Relaxed structures from a DFT study of P on C's site at the Si core of the basal 90° Shockley partial in SiC (P63mc)

They can include metastable forms and reference structures, such as a clean host or a free molecule. Learned potentials proposed many of the starting structures, and made any amorphous part.

The defect in the dipole's cell (C447PSi448, charge +1), relaxed in r2SCAN:
896
Lattice="19.5527 -20.1928 -1.5565 17.7566 20.1928 1.5522 0 0 12.3107" pbc="T T T"
Si 8.973 -2.387 -0.185
C 8.889 -5.504 -0.063
C 17.583 -17.964 -0.015
Si 19.375 -17.341 -0.01
C 19.456 -15.449 -0.011
Si 15.941 -14.793 -0.012
Si 21.245 -14.825 -0.011
C 15.97 -12.904 -0.012
C 21.283 -12.923 -0.013
Si 14.206 -12.272 -0.012
Si 19.512 -12.289 -0.012
Si 24.853 -12.316 -0.019
C 14.204 -10.4 -0.013
C 19.519 -10.396 -0.011
C 24.864 -10.403 -0.013
Si 12.428 -9.788 -0.014
Si 17.74 -9.766 -0.011
Si 23.082 -9.761 -0.012
Si 28.437 -9.777 -0.012
C 12.41 -7.916 -0.019
C 17.717 -7.873 -0.01
C 23.075 -7.845 -0.01
C 28.45 -7.85 0.001
Si 8.882 -7.352 -0.035
Si 14.168 -7.282 -0.012
Si 19.484 -7.243 -0.009
Si 24.857 -7.205 -0.008
Si 30.242 -7.215 -0.014
C 14.126 -5.405 -0.009
C 19.429 -5.352 -0.007
C 24.829 -5.281 -0.004
C 30.267 -5.293 -0.017
Si 10.643 -4.887 -0.02
Si 5.411 -4.812 -0.022
Si 15.869 -4.748 -0.006
Si 21.19 -4.709 -0.005
Si 32.094 -4.693 -0.009
Si 26.623 -4.628 0.039
C 10.651 -3.056 -0.009
C 5.493 -2.926 -0.02
C 15.767 -2.857 0.002
C 21.061 -2.813 0.001
C 32.186 -2.786 -0.011
Si 13.982 -2.254 0.003
Si 3.794 -2.238 0.01
Si 19.244 -2.196 0.001
Si 24.628 -2.106 0.021
Si 30.416 -2.106 -0.007
C 13.78 -0.366 0.028
C 19.043 -0.311 0.002
C 36.018 -0.303 -0.007
C 26.571 -2.683 0.142
C 4.058 -0.346 0.07
Si 5.935 0.242 0.122
Si 11.987 0.228 0.071
Si 27.17 0.572 0.395
Si 9.404 0.203 1.201
C 8.072 -3.028 1.362
Si 25.072 0.545 1.412
C 8.967 2.094 1.413
C 20.236 -17.98 1.532
C 22.121 -15.467 1.529
C 16.808 -15.431 1.526
Si 23.921 -14.854 1.521
Si 18.587 -14.807 1.526
C 13.326 -12.88 1.527
C 18.623 -12.912 1.526
C 23.953 -12.941 1.521
Si 16.857 -12.28 1.526
Si 22.178 -12.298 1.525
C 11.548 -10.408 1.526
C 16.859 -10.397 1.527
C 22.19 -10.395 1.527
C 27.539 -10.415 1.524
Si 9.772 -9.805 1.523
Si 15.083 -9.775 1.526
Si 20.407 -9.763 1.528
Si 25.761 -9.761 1.525
C 9.764 -7.942 1.511
C 15.06 -7.893 1.526
C 20.39 -7.862 1.529
C 25.763 -7.833 1.529
Si 11.527 -7.324 1.525
Si 16.82 -7.257 1.529
Si 22.164 -7.228 1.53
Si 27.552 -7.198 1.537
C 6.257 -5.456 1.515
C 11.507 -5.464 1.529
C 16.767 -5.371 1.532
C 22.116 -5.33 1.532
C 27.562 -5.273 1.548
Si 8.029 -4.877 1.457
Si 13.238 -4.787 1.529
Si 18.519 -4.726 1.533
Si 23.887 -4.676 1.536
Si 29.393 -4.659 1.536
C 2.894 -2.871 1.54
C 13.163 -2.896 1.541
C 18.4 -2.833 1.538
C 23.769 -2.78 1.538
C 29.465 -2.758 1.539
Si 6.374 -2.358 1.525
Si 11.392 -2.311 1.525
Si 16.599 -2.216 1.544
Si 21.925 -2.172 1.537
Si 33.137 -2.173 1.53
C 1.35 -0.317 1.549
C 21.686 -0.291 1.533
C 33.37 -0.28 1.499
Si 19.883 0.331 1.542
Si 35.172 0.338 1.523
Si 29.935 0.401 1.524
C 19.72 2.222 1.543
Si 5.184 2.795 1.544
Si 10.751 2.755 1.515
Si 16.148 2.823 1.547
Si 21.463 2.87 1.542
Si 31.863 2.898 1.543
C 5.25 4.696 1.535
C 10.687 4.658 1.531
C 16.065 4.713 1.543
C 21.393 4.752 1.546
C 31.922 4.782 1.542
Si 7.057 5.303 1.508
Si 12.469 5.314 1.539
Si 17.834 5.357 1.544
Si 28.426 5.464 1.548
C 7.077 7.226 1.527
C 12.445 7.224 1.54
C 17.797 7.252 1.543
C 23.117 7.285 1.547
C 28.425 7.326 1.542
Si 10.657 7.848 1.538
Si 16.012 7.87 1.543
Si 21.34 7.89 1.545
Si 26.65 7.92 1.548
C 10.661 9.766 1.542
C 16.008 9.764 1.544
C 21.329 9.767 1.542
C 26.643 9.779 1.538
Si 14.232 10.4 1.543
Si 19.558 10.397 1.543
Si 24.867 10.385 1.54
C 14.254 12.308 1.546
C 19.573 12.287 1.544
C 24.865 12.252 1.535
Si 16.045 12.928 1.546
Si 21.349 12.9 1.542
C 16.101 14.823 1.548
C 21.392 14.781 1.542
Si 17.898 15.45 1.549
Si 27.672 -2.089 1.644
C 11.153 -0.421 1.592
C 16.384 -0.331 1.56
Si 3.157 0.302 1.567
Si 14.563 0.285 1.584
C 3.356 2.194 1.55
C 14.378 2.178 1.55
C 30.086 2.292 1.558
C 24.908 2.394 1.554
Si 26.659 3.008 1.607
C 26.663 4.856 1.575
Si 23.143 5.409 1.552
C 18.012 17.346 1.554
Si 16.267 17.995 1.552
C 28.16 -0.233 1.742
C 6.747 -0.523 1.757
C 8.277 -0.527 2.471
Si 8.807 -2.358 2.905
Si 8.882 -7.339 3.045
C 8.877 -5.479 3.019
Si 10.616 -4.831 3.049
Si 24.677 -2.116 3.046
C 24.405 -0.235 3.003
C 30.828 -0.246 3.012
Si 32.575 0.365 3.05
Si 7.942 2.717 2.971
C 7.955 4.64 3.026
C 17.581 -17.963 3.064
Si 19.373 -17.34 3.068
C 19.455 -15.447 3.066
Si 15.952 -14.779 3.066
Si 21.243 -14.823 3.065
C 15.977 -12.896 3.066
C 21.282 -12.92 3.064
Si 14.209 -12.274 3.067
Si 19.511 -12.288 3.065
Si 24.855 -12.316 3.058
C 14.206 -10.403 3.066
C 19.519 -10.395 3.067
C 24.867 -10.401 3.063
Si 12.431 -9.793 3.064
Si 17.74 -9.767 3.066
Si 23.084 -9.759 3.065
Si 28.435 -9.768 3.064
C 12.416 -7.926 3.059
C 17.718 -7.874 3.068
C 23.076 -7.845 3.068
C 28.446 -7.836 3.073
Si 14.17 -7.283 3.063
Si 19.485 -7.242 3.068
Si 24.858 -7.203 3.068
Si 30.241 -7.212 3.075
C 14.129 -5.407 3.064
C 19.431 -5.352 3.071
C 24.832 -5.288 3.07
C 30.27 -5.292 3.084
Si 5.411 -4.818 3.064
Si 15.867 -4.746 3.071
Si 21.193 -4.708 3.071
Si 32.099 -4.699 3.074
Si 26.624 -4.627 3.077
C 5.499 -2.941 3.072
C 10.573 -2.937 3.056
C 15.761 -2.854 3.078
C 21.073 -2.815 3.072
C 32.196 -2.802 3.078
C 26.571 -2.691 3.082
Si 3.789 -2.248 3.08
Si 13.972 -2.248 3.085
Si 19.252 -2.198 3.075
Si 30.431 -2.109 3.07
C 13.693 -0.366 3.14
C 3.976 -0.35 3.109
C 19.039 -0.314 3.074
C 36.011 -0.301 3.073
Si 5.768 0.239 3.145
Si 0.513 0.322 3.092
Si 17.238 0.313 3.086
Si 22.545 0.365 3.051
C 6.07 2.13 3.067
C 11.66 2.119 3.086
C 17.066 2.205 3.082
C 22.35 2.249 3.083
C 32.715 2.257 3.075
C 27.527 2.385 3.149
Si 2.491 2.83 3.092
Si 13.449 2.782 3.09
Si 18.819 2.846 3.08
Si 24.065 2.937 3.103
Si 34.491 2.873 3.075
Si 29.28 3.007 3.092
C 13.376 4.681 3.08
C 18.738 4.732 3.081
C 24.028 4.805 3.102
C 29.3 4.855 3.082
Si 9.759 5.276 3.065
Si 15.155 5.335 3.082
Si 20.497 5.377 3.083
Si 31.072 5.441 3.081
Si 25.779 5.455 3.107
C 9.758 7.205 3.075
C 15.122 7.239 3.082
C 20.462 7.264 3.083
C 25.768 7.317 3.091
Si 7.978 7.856 3.07
Si 13.334 7.858 3.081
Si 18.682 7.88 3.082
Si 23.992 7.908 3.086
Si 29.31 7.923 3.081
C 13.334 9.765 3.083
C 18.673 9.766 3.082
C 23.982 9.772 3.08
Si 11.557 10.413 3.082
Si 16.9 10.399 3.082
Si 22.211 10.393 3.081
C 11.574 12.34 3.086
C 16.921 12.297 3.084
C 22.217 12.272 3.08
Si 13.373 12.947 3.084
Si 18.703 12.918 3.083
Si 23.991 12.869 3.073
C 13.419 14.849 3.086
C 18.758 14.808 3.086
Si 20.543 15.428 3.084
Si 15.232 15.466 3.087
C 15.341 17.365 3.089
Si 18.92 17.979 3.093
Si 11.816 0.219 3.187
Si 27.881 0.577 3.448
Si 8.339 0.212 4.293
C 8.058 -3.007 4.496
Si 29.982 0.547 4.469
C 8.796 2.08 4.502
C 20.235 -17.978 4.606
C 22.12 -15.465 4.602
C 16.807 -15.432 4.605
Si 23.92 -14.852 4.596
Si 18.587 -14.808 4.606
C 13.323 -12.886 4.606
C 18.623 -12.912 4.605
C 23.953 -12.94 4.596
Si 16.857 -12.279 4.606
Si 22.178 -12.297 4.601
C 11.549 -10.408 4.603
C 16.859 -10.397 4.606
C 22.19 -10.395 4.604
C 27.538 -10.417 4.597
Si 9.772 -9.806 4.598
Si 15.083 -9.773 4.604
Si 20.407 -9.762 4.605
Si 25.761 -9.76 4.602
C 9.764 -7.944 4.584
C 15.059 -7.89 4.604
C 20.391 -7.86 4.607
C 25.762 -7.831 4.608
Si 11.526 -7.322 4.589
Si 16.819 -7.256 4.606
Si 22.167 -7.225 4.607
Si 27.549 -7.19 4.61
C 6.258 -5.462 4.597
C 11.505 -5.458 4.582
C 16.766 -5.371 4.609
C 22.123 -5.324 4.609
C 27.542 -5.251 4.623
Si 8.021 -4.868 4.556
Si 13.244 -4.798 4.603
Si 18.518 -4.727 4.609
Si 23.9 -4.668 4.606
Si 29.349 -4.609 4.606
C 2.896 -2.866 4.621
C 13.177 -2.918 4.613
C 18.398 -2.834 4.61
C 23.806 -2.764 4.601
C 29.352 -2.628 4.603
Si 11.411 -2.364 4.626
Si 6.378 -2.299 4.608
Si 16.599 -2.216 4.615
Si 21.937 -2.169 4.602
Si 33.153 -2.173 4.602
Si 27.384 -2.058 4.648
C 1.365 -0.317 4.64
C 16.398 -0.331 4.623
C 21.687 -0.291 4.582
C 33.376 -0.281 4.601
Si 14.588 0.287 4.64
Si 19.882 0.331 4.603
Si 35.173 0.339 4.614
Si 25.113 0.395 4.598
C 3.37 2.188 4.634
C 14.394 2.18 4.623
C 19.715 2.222 4.618
C 24.955 2.29 4.634
C 30.145 2.395 4.62
Si 10.681 2.683 4.598
Si 5.204 2.78 4.627
Si 16.156 2.826 4.621
Si 21.456 2.87 4.618
Si 31.898 2.942 4.616
C 10.654 4.618 4.61
C 5.257 4.685 4.615
C 16.07 4.715 4.62
C 21.39 4.753 4.622
C 26.66 4.842 4.648
C 31.942 4.812 4.618
Si 7.064 5.29 4.587
Si 12.451 5.294 4.616
Si 17.837 5.358 4.62
Si 23.137 5.422 4.628
Si 28.425 5.454 4.63
C 7.08 7.218 4.604
C 12.436 7.214 4.618
C 17.799 7.252 4.621
C 23.113 7.293 4.625
C 28.425 7.32 4.622
Si 10.653 7.85 4.614
Si 16.014 7.87 4.62
Si 21.338 7.894 4.622
Si 26.65 7.919 4.626
C 10.659 9.769 4.618
C 16.009 9.765 4.621
C 21.327 9.769 4.62
C 26.643 9.777 4.616
Si 14.233 10.402 4.62
Si 19.557 10.398 4.621
Si 24.868 10.387 4.617
C 14.256 12.309 4.622
C 19.572 12.287 4.622
C 24.867 12.256 4.612
Si 16.046 12.929 4.623
Si 21.348 12.899 4.62
C 16.102 14.824 4.624
C 21.391 14.779 4.621
Si 17.899 15.451 4.625
C 18.014 17.349 4.631
Si 16.268 17.995 4.628
C 6.595 -0.403 4.687
Si 3.185 0.297 4.666
Si 26.665 2.987 4.672
C 11.022 -0.534 4.836
C 26.891 -0.226 4.795
C 9.481 -0.555 5.513
Si 8.973 -2.387 5.97
C 17.584 -17.963 6.14
Si 19.376 -17.341 6.145
C 19.457 -15.449 6.144
Si 15.943 -14.791 6.143
Si 21.245 -14.825 6.143
C 15.971 -12.902 6.143
C 21.283 -12.923 6.141
Si 14.206 -12.272 6.143
Si 19.512 -12.289 6.142
Si 24.853 -12.317 6.134
C 14.204 -10.4 6.142
C 19.519 -10.396 6.143
C 24.864 -10.403 6.139
Si 12.428 -9.788 6.141
Si 17.74 -9.766 6.144
Si 23.083 -9.761 6.143
Si 28.438 -9.778 6.134
C 12.41 -7.916 6.136
C 17.717 -7.873 6.144
C 28.451 -7.852 6.136
C 23.075 -7.845 6.146
Si 8.882 -7.352 6.12
Si 14.168 -7.282 6.143
Si 19.484 -7.243 6.145
Si 24.857 -7.205 6.147
Si 30.243 -7.217 6.134
C 8.889 -5.504 6.092
C 14.126 -5.405 6.146
C 19.429 -5.352 6.147
C 30.27 -5.295 6.13
Si 10.643 -4.887 6.136
Si 5.411 -4.812 6.134
Si 15.868 -4.748 6.149
Si 21.189 -4.709 6.144
Si 32.097 -4.694 6.14
C 10.651 -3.056 6.146
C 5.493 -2.926 6.136
C 21.06 -2.812 6.133
C 32.196 -2.787 6.129
Si 19.243 -2.196 6.145
Si 30.432 -2.104 6.1
C 24.229 -0.254 6.108
C 36.019 -0.303 6.148
C 30.67 -0.212 6.069
Si 22.478 0.358 6.131
Si 32.52 0.377 6.118
C 11.687 2.121 6.141
Si 7.953 2.72 6.09
C 7.958 4.643 6.125
Si 9.759 5.279 6.144
Si 7.978 7.855 6.145
C 24.831 -5.281 6.155
Si 26.627 -4.632 6.178
C 15.767 -2.857 6.156
C 26.584 -2.687 6.215
Si 13.982 -2.254 6.158
Si 3.794 -2.238 6.165
Si 24.63 -2.104 6.164
C 13.78 -0.366 6.182
C 4.058 -0.346 6.226
C 19.044 -0.311 6.151
Si 11.987 0.228 6.226
Si 0.507 0.323 6.166
Si 17.23 0.313 6.165
C 6.1 2.139 6.183
C 17.062 2.205 6.162
C 22.341 2.25 6.155
C 32.707 2.261 6.152
C 27.512 2.373 6.223
Si 2.489 2.833 6.166
Si 13.462 2.794 6.153
Si 18.817 2.845 6.158
Si 24.06 2.941 6.156
Si 34.49 2.871 6.156
Si 29.272 2.959 6.171
C 13.381 4.687 6.155
C 18.737 4.731 6.16
C 24.025 4.807 6.16
C 29.294 4.826 6.167
Si 15.158 5.338 6.157
Si 20.496 5.378 6.16
Si 25.78 5.449 6.181
Si 31.066 5.431 6.158
C 9.759 7.208 6.152
C 15.124 7.24 6.158
C 20.462 7.264 6.161
C 25.768 7.313 6.167
Si 13.335 7.857 6.156
Si 18.682 7.88 6.16
Si 23.992 7.907 6.163
Si 29.31 7.924 6.159
C 13.336 9.763 6.158
C 18.672 9.766 6.16
C 23.983 9.772 6.157
Si 11.559 10.408 6.157
Si 16.9 10.399 6.16
Si 22.211 10.392 6.158
C 11.58 12.327 6.161
C 16.921 12.297 6.162
C 22.217 12.27 6.158
Si 13.376 12.944 6.162
Si 18.703 12.919 6.161
Si 23.991 12.867 6.153
C 13.426 14.845 6.165
C 18.757 14.809 6.164
Si 20.544 15.43 6.163
Si 15.236 15.465 6.164
C 15.351 17.363 6.165
Si 18.921 17.98 6.174
Si 5.935 0.242 6.277
Si 27.169 0.569 6.511
Si 9.404 0.203 7.356
C 8.072 -3.028 7.518
Si 8.03 -4.877 7.612
Si 27.826 -2.009 7.559
Si 25.07 0.546 7.562
C 8.967 2.094 7.568
C 20.235 -17.98 7.688
C 22.121 -15.467 7.684
C 16.809 -15.431 7.681
Si 23.921 -14.855 7.676
Si 18.587 -14.807 7.682
C 13.326 -12.88 7.683
C 18.624 -12.912 7.681
C 23.953 -12.942 7.676
Si 16.857 -12.28 7.681
Si 22.178 -12.301 7.679
C 11.548 -10.409 7.681
C 16.859 -10.397 7.682
C 22.188 -10.399 7.68
C 27.541 -10.416 7.676
Si 9.772 -9.805 7.679
Si 15.083 -9.775 7.682
Si 20.405 -9.766 7.682
Si 25.759 -9.77 7.678
C 9.764 -7.942 7.666
C 15.06 -7.893 7.681
C 20.386 -7.865 7.684
C 25.762 -7.846 7.683
Si 11.528 -7.324 7.681
Si 16.82 -7.257 7.684
Si 22.158 -7.234 7.684
Si 27.561 -7.236 7.674
C 6.257 -5.456 7.671
C 11.507 -5.464 7.684
C 16.767 -5.371 7.687
C 22.109 -5.336 7.687
C 27.576 -5.32 7.679
Si 13.238 -4.786 7.684
Si 18.518 -4.727 7.687
Si 23.876 -4.688 7.686
Si 29.403 -4.671 7.681
C 2.893 -2.871 7.696
C 13.164 -2.896 7.697
C 18.402 -2.832 7.689
C 23.716 -2.783 7.667
C 29.524 -2.764 7.66
Si 6.374 -2.358 7.681
Si 11.393 -2.311 7.681
Si 16.599 -2.216 7.696
Si 21.883 -2.17 7.672
Si 33.136 -2.171 7.68
C 11.153 -0.421 7.747
C 1.35 -0.317 7.705
C 16.384 -0.33 7.713
C 21.673 -0.286 7.685
C 33.372 -0.279 7.653
Si 3.157 0.302 7.722
Si 14.563 0.285 7.738
Si 19.874 0.335 7.694
Si 35.174 0.339 7.678
Si 29.966 0.423 7.662
C 3.356 2.194 7.705
C 14.378 2.178 7.705
C 19.717 2.225 7.697
C 30.095 2.303 7.707
C 24.908 2.393 7.709
Si 5.184 2.795 7.699
Si 10.751 2.755 7.67
Si 16.148 2.823 7.701
Si 21.457 2.876 7.694
Si 31.87 2.905 7.696
C 5.249 4.696 7.69
C 10.688 4.658 7.686
C 16.065 4.713 7.698
C 21.391 4.756 7.7
C 31.925 4.786 7.697
C 26.664 4.852 7.73
Si 7.057 5.303 7.663
Si 12.469 5.313 7.694
Si 17.834 5.357 7.698
Si 23.143 5.409 7.707
Si 28.426 5.464 7.703
C 7.077 7.226 7.681
C 12.445 7.224 7.696
C 17.797 7.252 7.698
C 23.117 7.285 7.703
C 28.425 7.325 7.698
Si 10.657 7.847 7.692
Si 16.013 7.87 7.698
Si 21.34 7.89 7.7
Si 26.65 7.92 7.703
C 10.662 9.766 7.696
C 16.008 9.765 7.699
C 21.329 9.767 7.698
C 26.643 9.778 7.694
Si 14.232 10.4 7.699
Si 19.558 10.397 7.699
Si 24.867 10.385 7.695
C 14.254 12.308 7.702
C 19.573 12.287 7.7
C 24.865 12.252 7.69
Si 16.045 12.928 7.701
Si 21.349 12.899 7.697
C 16.101 14.823 7.704
C 21.391 14.781 7.698
Si 17.899 15.45 7.704
C 18.013 17.346 7.71
Si 16.268 17.995 7.706
C 28.2 -0.193 7.847
Si 26.66 3.002 7.758
C 6.747 -0.523 7.913
C 8.277 -0.527 8.627
Si 8.808 -2.358 9.061
Si 7.942 2.717 9.126
C 17.579 -17.963 9.22
Si 19.372 -17.34 9.224
C 19.454 -15.448 9.222
Si 15.952 -14.78 9.221
Si 21.243 -14.824 9.221
C 15.977 -12.896 9.222
C 21.282 -12.922 9.219
Si 14.209 -12.275 9.223
Si 19.511 -12.289 9.221
Si 24.854 -12.32 9.213
C 14.206 -10.403 9.221
C 19.518 -10.397 9.222
C 24.865 -10.406 9.219
Si 12.431 -9.793 9.219
Si 17.739 -9.767 9.222
Si 23.077 -9.772 9.221
Si 28.437 -9.777 9.22
C 12.416 -7.926 9.214
C 17.716 -7.875 9.223
C 23.061 -7.864 9.223
C 28.447 -7.847 9.229
Si 8.882 -7.339 9.2
Si 14.17 -7.283 9.218
Si 19.482 -7.245 9.224
Si 24.838 -7.245 9.223
Si 30.24 -7.215 9.231
C 8.878 -5.479 9.175
C 14.13 -5.406 9.219
C 19.427 -5.354 9.226
C 24.804 -5.337 9.225
C 30.268 -5.287 9.24
Si 26.626 -4.864 9.226
Si 5.411 -4.818 9.22
Si 10.616 -4.831 9.204
Si 15.868 -4.746 9.226
Si 21.186 -4.711 9.226
Si 32.1 -4.697 9.23
C 5.498 -2.941 9.228
C 10.574 -2.937 9.211
C 15.764 -2.853 9.233
C 21.061 -2.815 9.227
C 32.196 -2.801 9.235
P 26.557 -2.661 9.214
Si 3.789 -2.248 9.235
Si 13.973 -2.247 9.241
Si 19.242 -2.196 9.23
Si 30.443 -2.098 9.224
Si 24.417 -2.04 9.2
C 19.034 -0.312 9.229
C 36.008 -0.301 9.23
C 24.35 -0.189 9.168
C 30.832 -0.24 9.162
Si 0.511 0.322 9.248
Si 17.235 0.314 9.242
Si 22.506 0.393 9.21
Si 32.58 0.366 9.204
C 6.07 2.13 9.222
C 11.66 2.119 9.241
C 17.064 2.206 9.238
C 22.339 2.265 9.239
C 32.716 2.259 9.23
Si 2.491 2.83 9.247
Si 13.45 2.782 9.245
Si 18.816 2.848 9.235
Si 34.492 2.874 9.231
Si 29.283 3.005 9.245
C 7.955 4.64 9.181
C 13.376 4.68 9.236
C 18.737 4.733 9.237
C 29.301 4.854 9.237
Si 9.759 5.275 9.22
Si 15.155 5.335 9.238
Si 20.495 5.379 9.239
Si 31.073 5.44 9.236
C 9.759 7.204 9.23
C 15.122 7.239 9.237
C 20.461 7.265 9.238
C 25.768 7.314 9.246
Si 7.979 7.854 9.224
Si 13.334 7.858 9.237
Si 18.682 7.88 9.237
Si 23.992 7.907 9.241
Si 29.31 7.922 9.237
C 13.334 9.766 9.238
C 18.672 9.766 9.237
C 23.983 9.772 9.235
Si 11.556 10.412 9.236
Si 16.9 10.399 9.238
Si 22.211 10.392 9.236
C 11.572 12.34 9.24
C 16.921 12.297 9.24
C 22.217 12.271 9.235
Si 13.372 12.948 9.239
Si 18.702 12.918 9.239
Si 23.991 12.869 9.229
C 18.757 14.808 9.242
C 13.418 14.851 9.24
Si 20.543 15.428 9.239
Si 15.231 15.466 9.242
C 15.34 17.365 9.243
Si 18.918 17.98 9.249
C 13.694 -0.366 9.295
C 3.975 -0.35 9.264
Si 5.768 0.239 9.301
Si 11.816 0.219 9.342
C 27.531 2.376 9.301
Si 24.063 2.937 9.258
C 24.028 4.804 9.257
Si 25.78 5.451 9.263
Si 27.895 0.57 9.592
Si 8.339 0.212 10.448
Si 29.987 0.545 10.625
C 9.765 -7.944 10.739
Si 11.527 -7.322 10.744
C 11.505 -5.458 10.737
Si 8.021 -4.868 10.711
C 8.058 -3.007 10.651
C 21.672 -0.287 10.742
C 8.796 2.08 10.658
Si 7.064 5.29 10.743
C 20.234 -17.978 10.761
C 22.12 -15.465 10.758
C 16.806 -15.433 10.76
Si 23.92 -14.853 10.752
Si 18.586 -14.809 10.762
C 13.323 -12.887 10.761
C 18.623 -12.913 10.761
C 23.953 -12.941 10.752
Si 16.857 -12.28 10.761
Si 22.177 -12.301 10.758
C 11.549 -10.409 10.758
C 16.858 -10.397 10.762
C 22.188 -10.399 10.762
C 27.54 -10.417 10.756
Si 9.772 -9.806 10.753
Si 15.083 -9.774 10.76
Si 20.405 -9.765 10.761
Si 25.759 -9.77 10.76
C 15.059 -7.89 10.759
C 20.387 -7.863 10.763
C 25.76 -7.844 10.764
Si 16.819 -7.256 10.762
Si 22.161 -7.232 10.763
Si 27.555 -7.225 10.782
C 6.258 -5.462 10.752
C 16.766 -5.371 10.765
C 22.116 -5.33 10.764
C 27.549 -5.292 10.8
Si 13.245 -4.798 10.759
Si 18.517 -4.727 10.766
Si 23.887 -4.682 10.765
Si 29.351 -4.62 10.771
C 2.896 -2.865 10.776
C 13.178 -2.918 10.768
C 18.4 -2.833 10.771
C 23.754 -2.768 10.777
C 29.378 -2.626 10.788
Si 11.412 -2.364 10.781
Si 6.378 -2.299 10.763
Si 16.6 -2.216 10.773
Si 21.895 -2.168 10.776
Si 33.145 -2.172 10.766
C 6.595 -0.403 10.842
C 1.365 -0.317 10.795
C 16.398 -0.33 10.78
C 33.369 -0.28 10.761
Si 3.184 0.297 10.821
Si 14.588 0.287 10.796
Si 19.871 0.334 10.763
Si 35.169 0.339 10.772
Si 25.109 0.398 10.769
C 3.37 2.188 10.789
C 14.394 2.18 10.779
C 19.711 2.224 10.774
C 24.958 2.289 10.79
C 30.143 2.393 10.776
Si 10.682 2.683 10.754
Si 5.204 2.78 10.782
Si 16.156 2.826 10.777
Si 21.45 2.877 10.777
Si 31.897 2.941 10.772
Si 26.67 2.979 10.831
C 10.655 4.618 10.765
C 5.257 4.685 10.77
C 16.07 4.715 10.775
C 21.388 4.757 10.779
C 26.662 4.836 10.803
C 31.942 4.811 10.773
Si 12.452 5.293 10.772
Si 17.837 5.359 10.776
Si 23.136 5.422 10.784
Si 28.427 5.452 10.786
C 7.08 7.218 10.759
C 12.437 7.213 10.773
C 17.799 7.253 10.776
C 23.113 7.293 10.78
C 28.425 7.318 10.778
Si 10.655 7.848 10.77
Si 16.014 7.87 10.775
Si 21.337 7.893 10.778
Si 26.651 7.918 10.781
C 10.661 9.767 10.774
C 16.008 9.765 10.776
C 21.327 9.769 10.775
C 26.643 9.776 10.771
Si 14.232 10.402 10.776
Si 19.557 10.398 10.776
Si 24.868 10.387 10.772
C 14.254 12.311 10.778
C 19.572 12.287 10.777
C 24.867 12.256 10.767
Si 16.045 12.929 10.778
Si 21.348 12.899 10.775
C 16.1 14.825 10.78
C 21.391 14.779 10.776
Si 17.898 15.451 10.781
C 18.011 17.349 10.787
Si 16.264 17.996 10.784
Si 27.515 -1.978 11.03
C 11.022 -0.534 10.991
C 26.908 -0.197 10.974
C 9.481 -0.555 11.668
C 30.652 -0.215 12.235
Si 7.953 2.72 12.245
C 24.228 -0.256 12.265
Si 0.507 0.323 12.322
Si 17.229 0.313 12.324
Si 22.477 0.358 12.289
Si 32.51 0.376 12.28
C 6.1 2.139 12.338
C 11.687 2.121 12.297
C 17.062 2.205 12.319
C 22.342 2.25 12.308
C 32.703 2.259 12.31
Si 2.488 2.833 12.322
Si 13.462 2.794 12.309
Si 18.817 2.845 12.317
Si 24.061 2.942 12.313
Si 34.487 2.87 12.312
Si 29.272 2.956 12.333
C 7.958 4.643 12.28
C 13.381 4.687 12.311
C 18.737 4.731 12.316
C 24.026 4.807 12.314
C 29.295 4.825 12.323
Si 9.759 5.279 12.3
Si 15.158 5.338 12.312
Si 20.496 5.378 12.318
Si 25.781 5.448 12.336
Si 31.066 5.429 12.314
C 9.76 7.207 12.307
C 15.124 7.24 12.313
C 20.461 7.264 12.317
C 25.768 7.313 12.322
Si 7.979 7.854 12.302
Si 13.335 7.857 12.311
Si 18.681 7.88 12.316
Si 23.992 7.907 12.318
Si 29.31 7.923 12.314
C 13.335 9.764 12.313
C 18.672 9.766 12.315
C 23.983 9.772 12.312
Si 11.558 10.408 12.314
Si 16.9 10.399 12.316
Si 22.211 10.392 12.314
C 11.577 12.329 12.318
C 16.92 12.298 12.317
C 22.217 12.27 12.313
Si 13.375 12.945 12.319
Si 18.703 12.919 12.316
Si 23.991 12.866 12.308
C 13.423 14.847 12.322
C 18.757 14.809 12.319
Si 20.543 15.43 12.318
Si 15.234 15.465 12.321
C 15.345 17.364 12.324
Si 18.92 17.98 12.329
C 27.516 2.374 12.39
